F interstitial in 3:1:1 (In:Ga:Zn) amorphous In-Ga-Zn oxide, fluoride site in the -1 state, F bound to 3 In (2.15, 2.27, 2.38 Å), EF at the CB edge, vs. ½F2 by DD-PBE0 (remark: a learned potential made the glass; not checked against measurements; one site in one model; includes a lasting rearrangement of the glass) → E^f (q = -1) -2.99 eV
Ru(0001)-(2×2) with 0.25 ML of O in hcp sites, surface Ru atom (bonded to H and 9 Ru; 1.2 Å below the adsorbate-free surface's top heavy atom; one of 2 alike) beside reacted GaEt3 (split into C4H10Ga (on Ru) and C2H5 (on Ru)), θ = 0.99 nm⁻² by PBEsol ΔSCF on r2SCAN+rVV10 geometries (remark: its lab check passed, but had no case like this; other products may be lower) → Ru 3d5/2 core-level binding energy relative to EF (calibrated against one experimental peak) 279.63 eV, binding energy offset of the ruthenium 3d5/2 photoemission peak from the substrate's own peak -0.37 eV
monoclinic (P21/c) ZrO2 where Y and Ge occupy 12.5% and 6.25% of the cation sites and compensating vacancies occupy 3.12% of the O sites, fully relaxed, single Zr26Y4Ge2O62 SQS by r2SCAN (remark: not checked against measurements) → calculated electronic band gap (counting any defect levels) 3.94 eV
zinc- and hafnium-codoped wurtzite Al0.75Sc0.25N, with 2.08% and 2.08% of cation sites occupied, respectively, fully relaxed, single Al34Sc12HfZnN48 SQS by r2SCAN (remark: not checked against measurements) → a-axis lattice parameter 3.235 Å, c-axis length 5.028 Å
amorphous In-Ga-Zn oxide (In:Ga:Zn = 1:1:2), Zn atom (bonded to 5 O at 2.05 to 2.31 Å), defect-free, quenched sample 5 by LAK on r2SCAN geometries (remark: such values missed their lab check; a learned potential made the glass) → ⁶⁷Zn quadrupole coupling C_Q (eQV_zz/h) -14.7 MHz
(101) surface of α-cristobalite SiO2 with 4.9 Q³ silanols/nm², band of the Si-O stretch of OH bonded to Hf and Si (mixed with the motion of the slab's own bonds; one mode per cell) at the reacting site before the step O-HfCl3* + H2S → O-HfCl2(SH)* + HCl (earlier: HfCl4 binds at O-H and loses Cl as HCl), simulation cell of 1.6 nm² by r2SCAN+rVV10 (remark: less sure, as it couples to atoms that were held) → portion of the band attributable to the stated motion 67 %
cubic diamond (carbon), defect pair of the H interstitial and the H interstitial, charge 0, C3v symmetry, atom: the defect's H with the shorter distance to its nearest C, with 1 C as neighbours by r2SCAN → largest principal self-force constant with all other atoms frozen 47.9 eV/Å², intermediate principal value of the onsite force-constant tensor Φii (all other atoms clamped) 12.2 eV/Å², on-site force constant along the softest direction (all other atoms fixed) 12.1 eV/Å², ΔZPE (H − D, harmonic approximation) 129 meV
gaseous SiH2, name: silylene by ωB97M-V//ωB97X-D3(BJ) → E(cation, optimized) − E(cation, neutral geometry) -0.40 eV, energy of the relaxed anion relative to the anion at the neutral geometry -0.01 eV
LaIrIn2 [Cmcm], r2SCAN structure, axes a < c < b by HSE06 + Boltzmann transport with a constant mean free path (remark: not checked against measurements) → transverse orbital magnetoresistance ratio averaged over three axes for field times mean free path of 100 T nm 1.7 %, transverse orbital magnetoresistance ratio averaged over three axes for field times mean free path of 1000 T nm 39 %, ordinary (orbital) longitudinal magnetoresistance averaged over three axes at a field–mean-free-path product of 100 T nm 0.63 %, ordinary (orbital) longitudinal magnetoresistance averaged over three axes at a field–mean-free-path product of 1000 T nm 16 %
calcium monosilicide [No. 63], Ca–Si vacancy pair by PBEsol + transition-state theory with r2SCAN vibrations (remark: the same calculation in r2SCAN missed its lab check on diffusion in compounds; a lower path may exist) → log₁₀ of the defect's own diffusivity parallel to a (cm²/s, not multiplied by defect concentration) at 300 °C -17.2
tricarbonyl(2,3-dimethylbutadiene)ruthenium adsorbed on amorphous Si3N4 with 4.3 NH2 and 4.3 NH per nm², coverage 0.86 per nm², intact by rev-vdW-DF2//r2SCAN+rVV10 (remark: not checked against measurements; one small patch, and a learned potential made the glass; the surface is metastable, as it has a lower form) → Ead (negative values indicate attraction to the surface) -0.62 eV
wolfram [No. 229], stretched along [221], otherwise unconstrained by r2SCAN → σ_true (tension, ε = 15%) 35.0 GPa, σ_true (tension, ε = 17.5%) 38.0 GPa, σ_true (tension, ε = 20%) 40.7 GPa, σ_true (tension, ε = 22.5%) 42.5 GPa, σ_true (tension, ε = 25%) 43.9 GPa, σ_true (tension, ε = 27.5%) 44.2 GPa
otherwise H-covered Si(001)-2×1, reaction SiCl2(g) → SiCl2* (addition to dangling bonds; the Si atom bridges the two sites) at the two atoms of one dimer (bare Si and bare Si), 2.36 nm² cell by RPBE//r2SCAN+rVV10 (remark: r2SCAN+rVV10 missed its lab check on barriers; a lower path may exist) → barrier height referenced to the adsorbed state 0.73 eV, relative energy of the transition state (zero = separated reactants) -0.57 eV, reverse reaction barrier 1.28 eV
gaseous Ta(iPr)Cl4⁺, doublet, cation of: tetrachloro(isopropyl)tantalum by ωB97X-D3(BJ) → Ta(center)–C(ligand) distance 2.736 Å, Ta(center)–Cl(ligand) distance 2.225 Å, smallest angle subtended at tantalum by its carbon and chlorine neighbours 79 degrees, maximum C–Ta–Cl valence angle 177 degrees, minimum bond angle θ(Cl–Ta–Cl) 98 degrees, largest ∠Cl–Ta–Cl 119 degrees
amorphous indium-gallium oxide (1:2 In:Ga), Ga atom (bonded to 5 O; 3.48 Å from the defect) at an O vacancy (charge +2; the missing O was bonded to 1 In and 2 Ga; nearest metals Ga at 1.7 Å, Ga at 1.9 Å, In at 2.2 Å, In at 3.2 Å and Ga at 3.5 Å) by HSE06 on r2SCAN geometries (remark: such values missed their lab check; a learned potential made the glass; the sign means little, as η is near 1) → C_Q(⁷¹Ga) -8.2 MHz
gaseous SiO, name: silicon monoxide by ωB97X-D3(BJ) → ZPE correction 0.080 eV, harmonic wave number ν̃_harm 1296 cm-1